Computed values

4H-CSi, palladium interstitial, atoms exchanged with reservoirs of the pure elements / DFT-HSE06 (remark: a lower state may be missing; a hybrid suits this metal reservoir poorly; not checked against measurements) / E_form (EF at midgap) 7.28 eV / preferred defect charge q with the electron chemical potential at mid-gap 0.00 e / defect formation energy at the valence band maximum (q = +2) 6.18 eV / defect formation energy at the valence band maximum (q = +1) 6.37 eV / defect formation energy at the valence band maximum (q = 0) 7.28 eV
ZnInGaO4 (R3m), B on Ga's site, with the pure elements as reservoirs / rev-vdW-DF2 with HSE06 band edges (remark: not checked against measurements) / E_form (EF at midgap) 0.29 eV / preferred defect charge q with the electron chemical potential at mid-gap 0.00 e
orthorhombic Bi₂O₉SrTa₂ (Cmc2₁), indium substituting for strontium, atoms exchanged with reservoirs of the pure elements / rev-vdW-DF2 with HSE06 band edges (remark: not checked against measurements) / E_form (EF at midgap) 4.35 eV / preferred defect charge q with the electron chemical potential at mid-gap 1 e
monoclinic ordered Hf₀.₅Zr₀.₅O₂ (P2₁), nitrogen substituting for oxygen, ordered alloy, substitution at a 2a site surrounded by 2 zirconium, 1 hafnium and 1 oxygen atoms on average 2.21 Å away, atoms exchanged with the pure elemental phases / rev-vdW-DF2 with HSE06 band edges (remark: not checked against measurements) / E_form (EF at midgap) 4.52 eV / preferred defect charge q with the electron chemical potential at mid-gap -1 e
rhombohedral ordered PbZr₀.₅Ti₀.₅O₃ (R3m), bismuth substituting for lead, site 3a, first shell 9 × O at 2.77 Å on average, μi = μi(elemental) / rev-vdW-DF2 with HSE06 band edges (remark: a lower state may be missing; not checked against measurements) / E_form (EF at midgap) 0.36 eV / preferred defect charge q with the electron chemical potential at mid-gap 1 e
zinc-blende InP (F-43m), Mg on In's site, with the pure elements as reservoirs / r2SCAN+rVV10 with HSE06 band edges (remark: not checked against measurements) / E_form (EF at midgap) -0.17 eV / preferred defect charge q with the electron chemical potential at mid-gap -1 e
zinc-blende AsGa, sodium substituting for gallium, atoms exchanged with reservoirs of the pure elements / r2SCAN with HSE06 band edges (remark: not checked against measurements) / E_form (EF at midgap) 2.03 eV / preferred defect charge q with the electron chemical potential at mid-gap -1 e
orthorhombic CN₄Si₂ (Aea2), indium substituting for silicon, atoms exchanged with reservoirs of the pure elements / rev-vdW-DF2 with HSE06 band edges (remark: not converged with the cell's size; not checked against measurements) / E_form (EF at midgap) 3.52 eV / preferred defect charge q with the electron chemical potential at mid-gap -1 e
α-GeTe (R3m), interstitial O, with the pure elements as reservoirs / rev-vdW-DF2 with HSE06 band edges (remark: a lower state may be missing; not checked against measurements) / E_form (EF at midgap) -1.21 eV / preferred defect charge q with the electron chemical potential at mid-gap -2 e
rhombohedral BaO₃Ti, arsenic substituting for oxygen, atoms exchanged with reservoirs of the pure elements / DFT-HSE06 (remark: not checked against measurements) / E_form (EF at midgap) 6.70 eV / preferred defect charge q with the electron chemical potential at mid-gap 3 e / defect formation energy at the valence band maximum (q = +3) 0.27 eV / defect formation energy at the valence band maximum (q = +1) 5.56 eV / defect formation energy at the valence band maximum (q = 0) 8.34 eV / defect formation energy at the valence band maximum (q = -1) 11.26 eV
tetragonal O₃PbTi, arsenic substituting for lead, atoms exchanged with reservoirs of the pure elements / DFT-HSE06 (remark: not checked against measurements) / E_form (EF at midgap) 0.65 eV / preferred defect charge q with the electron chemical potential at mid-gap 1 e / defect formation energy at the valence band maximum (q = +1) -0.92 eV / defect formation energy at the valence band maximum (q = 0) 1.84 eV
ZrO2 (Pca21), Ca on Zr's site, with the pure elements as reservoirs / rev-vdW-DF2 with HSE06 band edges (remark: not checked against measurements) / E_form (EF at midgap) 2.69 eV / preferred defect charge q with the electron chemical potential at mid-gap -2 e
alpha-Al₂O₃, copper interstitial, atoms exchanged with reservoirs of the pure elements / rev-vdW-DF2 with HSE06 band edges (remark: a lower state may be missing; not checked against measurements) / E_form (EF at midgap) 5.89 eV / preferred defect charge q with the electron chemical potential at mid-gap 1 e
zinc-blende SeZn (F4̄3m), cobalt substituting for zinc, atoms exchanged with reservoirs of the pure elements / r2SCAN with HSE06 band edges (remark: not checked against measurements) / E_form (EF at midgap) 1.09 eV / preferred defect charge q with the electron chemical potential at mid-gap 0.00 e
monoclinic HfO₂ (P2₁/c), gold interstitial, atoms exchanged with reservoirs of the pure elements / r2SCAN with HSE06 band edges (remark: a lower state may be missing; not checked against measurements) / E_form (EF at midgap) 5.85 eV / preferred defect charge q with the electron chemical potential at mid-gap 1 e
2H-Se₂W, cobalt interstitial, atoms exchanged with reservoirs of the pure elements / r2SCAN+rVV10 with HSE06 band edges (remark: a lower state may be missing; not checked against measurements) / E_form (EF at midgap) 2.10 eV / preferred defect charge q with the electron chemical potential at mid-gap 1 e
w-AlN, cerium substituting for aluminum, atoms exchanged with reservoirs of the pure elements / rev-vdW-DF2 with HSE06 band edges (remark: not converged with the cell's size; not checked against measurements) / E_form (EF at midgap) 3.15 eV / preferred defect charge q with the electron chemical potential at mid-gap 1 e
cubic AlSb, tantalum interstitial, atoms exchanged with reservoirs of the pure elements / rev-vdW-DF2 with HSE06 band edges (remark: a lower state may be missing; not checked against measurements) / E_form (EF at midgap) 3.51 eV / preferred defect charge q with the electron chemical potential at mid-gap 1 e
cubic AsIn (F4̄3m), tantalum interstitial, atoms exchanged with reservoirs of the pure elements / r2SCAN+rVV10 with HSE06 band edges (remark: a lower state may be missing; an unsure finite-size correction; not checked against measurements) / E_form (EF at midgap) 2.78 eV / preferred defect charge q with the electron chemical potential at mid-gap 4 e
GeSi3 (P-4m2), interstitial Cr, an ordered alloy, with the pure elements as reservoirs / DFT-HSE06 (remark: a lower state may be missing; a hybrid suits this metal reservoir poorly; not checked against measurements) / E_form (EF at midgap) 1.43 eV / preferred defect charge q with the electron chemical potential at mid-gap 1 e / defect formation energy at the valence band maximum (q = +1) 0.97 eV / defect formation energy at the valence band maximum (q = 0) 1.88 eV